Computed values

| Compound | System | Functional | Remark | Result |
|---|---|---|---|---|
| 4H-SiC(0001) slab with every top-layer silicon atom terminated by one OH group | HfCl4 adsorbed, 0.98 nm² supercell | r²SCAN+rVV10 | on the hexagonally stacked one of this polytype's two terraces | minimum interatomic distance between Hf of the adsorbed molecule and O of the substrate surface 2.23 Å; minimum interatomic distance between Cl of the adsorbed molecule and H of the substrate surface 2.14 Å; maximum Hf-Cl bond elongation upon adsorption 7 %; q_Bader of the adsorbed molecule -0.02 e |
| monoclinic ZrO2(-111), hydroxylated (4.5 bridging OH per nm²) | tetrakis(ethylmethylamido)hafnium adsorbed, 1.33 nm² supercell | r²SCAN+rVV10 | includes a rearrangement of the surface | minimum interatomic distance between Hf of the adsorbed molecule and O of the substrate surface 2.17 Å; minimum interatomic distance between N of the adsorbed molecule and Zr of the substrate surface 2.43 Å; minimum interatomic distance between N of the adsorbed molecule and H of the substrate surface 2.37 Å; maximum Hf-N bond elongation upon adsorption 15 %; q_Bader of the adsorbed molecule 0.04 e |
| amorphous Al2O3 with 7.2 OH per nm² | HfCl4 adsorbed, 1.11 nm² cell | r²SCAN+rVV10 | includes a surface proton's move; one patch of a glass that a learned potential made; the slab has a lower form | minimum interatomic distance between Hf of the adsorbed molecule and O of the substrate surface 2.19 Å; minimum interatomic distance between Cl of the adsorbed molecule and Al of the substrate surface 2.37 Å; minimum interatomic distance between Cl of the adsorbed molecule and H of the substrate surface 2.22 Å; maximum Hf-Cl bond elongation upon adsorption 13 %; q_Bader of the adsorbed molecule -0.18 e |
| amorphous MoO3 with 4.1 OH per nm² (a model of molybdenum's native oxide) | HfCl4 adsorbed on a full inhibitor layer of butanethiol (bound by BuSH + OH* → C4H9S* + H2O; 4.1 per nm²), 1.46 nm² cell | r²SCAN+rVV10 | one patch of a glass that a learned potential made | minimum interatomic distance between Hf of the adsorbed molecule and O of the substrate surface 2.23 Å; Δz of the precursor's Hf from the undisturbed layer's top heavy atom, positive above it -1.2 Å; q_Bader of the adsorbed molecule -0.05 e |
| amorphous SiO2 after drying, with exposed, strained Si and a free OH coverage of 1.4 per nm² | (cyclopentadienyl)tris(dimethylamido)hafnium adsorbed, 1.45 nm² supercell | r²SCAN+rVV10 | one patch of a glass that a learned potential made; the adsorbed molecule has a nearly broken bond; the slab has a lower form | minimum interatomic distance between Hf of the adsorbed molecule and O of the substrate surface 2.04 Å; minimum interatomic distance between N of the adsorbed molecule and Si of the substrate surface 1.84 Å; maximum Hf-N bond elongation upon adsorption 23 %; q_Bader of the adsorbed molecule 0.01 e |
| Cu2O(100) with 5.6 bridging OH per nm² (a model of copper's native oxide) | tetrakis(ethylmethylamido)hafnium adsorbed, 1.43 nm² cell | r²SCAN+rVV10 | - | minimum interatomic distance between Hf of the adsorbed molecule and O of the substrate surface 2.44 Å; minimum interatomic distance between N of the adsorbed molecule and H of the substrate surface 1.74 Å; maximum Hf-N bond elongation upon adsorption 4 %; q_Bader of the adsorbed molecule 0.06 e |
| bare amorphous HfO2 | HfCl4 adsorbed, 1.19 nm² cell | r²SCAN+rVV10 | one patch of a glass that a learned potential made; the adsorbed molecule has a nearly broken bond | minimum interatomic distance between Hf of the adsorbed molecule and O of the substrate surface 2.04 Å; minimum interatomic distance between Cl of the adsorbed molecule and Hf of the substrate surface 2.45 Å; maximum Hf-Cl bond elongation upon adsorption 22 %; q_Bader of the adsorbed molecule -0.10 e |